First-principles data

DFT-r2SCAN run on CoNi7 (Fm-3m) finished: absorption of a small sphere in water (400 to 700 nm) = 12 μm²/μm³, absorption of a small sphere in water (700 to 1350 nm) = 3.8 μm²/μm³
DFT-r2SCAN run on CuZr6N4 (Cmcm) finished: energy of formation = -1.5 eV/atom
DFT-r2SCAN run on Cs3NaCa2F9 (P-3m1) finished: energy above hull = 50 meV/atom, cohesive energy = 4.26 eV/atom, density = 4.03 g/cm³
DFT-r2SCAN run on LiZnRhF6 (P4_2nm) finished: distance to the next valence band = 0.00 eV
DFT-r2SCAN run on Ga2Sn2S5 (Pna2_1) finished: electron density of states mass = 1.8 m_e, effective density of conduction states at 300 K = 6e+19 per cm³, distance to the next conduction band = 0.00 eV, hole mass = 0.70 m_e, hole density of states mass = 1.6 m_e, effective density of valence states at 300 K = 5e+19 per cm³
DFT-r2SCAN run on BaY(PO4)2 (C2/m) finished: field gradient Vzz (P) = 1.37 ×10²¹ V/m², field gradient's asymmetry (P) = 0.15
r2SCAN+U run on SrVO3 (P2_1/m) finished: electrons per atom (filled shells, V 3d) = 3.0, band centre from the valence band top (filled shells, V 3d) = -3.91 eV, electrons per atom (filled shells, O 2p) = 5.0, band centre from the valence band top (filled shells, O 2p) = -4.05 eV
DFT-r2SCAN run on ordered Rb0.25K0.5Li0.25H (Cmcm) finished: energy above hull = 35 meV/atom, cohesive energy = 1.96 eV/atom, density = 1.76 g/cm³
DFT-r2SCAN run on Mg2Pd4Au3 (C2/m) finished: interband ε2 (0.5 eV) = 60, interband ε2 (0.75 eV) = 41, interband ε2 (1 eV) = 30, interband ε2 (1.25 eV) = 23, interband ε2 (1.5 eV) = 20, interband ε2 (2 eV) = 16
DFT-r2SCAN run on Y2NiPt (Pmc21) finished: volume = 21 Å³/atom
r2SCAN+U run on Fr2Cu3CoF12 (C2/m) finished: site moments (Co) = 3.01 μB
DFT-r2SCAN run on TiPdAg (I4mm) finished: states at the Fermi level per eV per atom of its element (Ti 3d) = 1.02, states at the Fermi level per eV per atom of its element (Pd 4d) = 0.13, states at the Fermi level per eV per atom of its element (Ag 4d) = 0.036